With PBEsol on r2SCAN+rVV10 geometries, we obtain for an unsupported (001) nanosheet comprising 6 cationic layers of orthorhombic Pca21-Hf₀.₅Zr₀.₅O₂ (polarization along c, alternating Hf and Zr planes, 1×2 surface cell, 2 × (OH⁻ on +P, H⁺ on −P), 2 La on Hf sites and 1 O vacancy per 53 Å² cell, dopants mid-film) (remark: not checked against measurements; includes a rearrangement of a face) a dopant solution energy (source: hexagonal La₂O₃, sink: monoclinic HfO₂) of 0.046 eV per La.